Calculated properties

## BiSb<sub>3</sub>Te<sub>6</sub>, 2D slab, +1% in-plane biaxial strain
DFT-PBEsol results
mean distance to the closest neighbouring atom: 3.017 Å
thickness d from the bottommost to the topmost atom: 7.335 Å
shortest Te–X distance (X in the first shell): 2.952 Å
distance from tellurium to the furthest atom in its first coordination sphere: 3.206 Å

## tetragonal CuO (P4<sub>2</sub>/mmc), at the lattice parameters of AgO
DFT-PBEsol results
mean distance to the closest neighbouring atom: 2.116 Å
⟨d⟩ from the Cu site to its 4 NNs: 2.116 Å

## cubic MnPd (Pm-3m), at the lattice parameters of NiMn
DFT-PBEsol results
mean distance to the closest neighbouring atom: 2.486 Å
⟨d⟩ from the Pd site to its 8 NNs: 2.486 Å

## double perovskite Ba<sub>2</sub>NbO<sub>6</sub>Y, uniaxial [111] strain of +1.5%, laterally clamped
DFT-PBE results
mean distance to the closest neighbouring atom: 2.238 Å
shortest Y–X distance (X in the first shell): 2.259 Å
distance from yttrium to the furthest atom in its first coordination sphere: 2.259 Å

## tetragonal Co<sub>4</sub>PdPt<sub>5</sub> (P4/m), at the lattice parameters of Fe<sub>5</sub>Co<sub>4</sub>Pd
DFT-PBEsol results
mean distance to the closest neighbouring atom: 2.432 Å
mean first-shell distance at the Pt site: 2.609 Å

## trigonal AsIn<sub>2</sub>N (P3m1), under biaxial strain of +1.5% in the (0001) plane, other dimensions fixed
DFT-PBE results
mean distance to the closest neighbouring atom: 2.352 Å
shortest In–X distance (X in the first shell): 2.177 Å
distance from indium to the furthest atom in its first coordination sphere: 2.664 Å

## tetragonal O<sub>6</sub>SnSr<sub>2</sub>Ti (P4/mmm), at the lattice parameters of Sr<sub>2</sub>PbSnO<sub>6</sub>
DFT-PBEsol results
mean distance to the closest neighbouring atom: 2.203 Å
⟨d⟩ from the Ti site to its 6 NNs: 2.043 Å

## VN (P63mc), on the lattice of AlN
DFT (r2SCAN) results
mean distance to the closest neighbouring atom: 1.840 Å
⟨d⟩ from the V site to its 4 NNs: 1.890 Å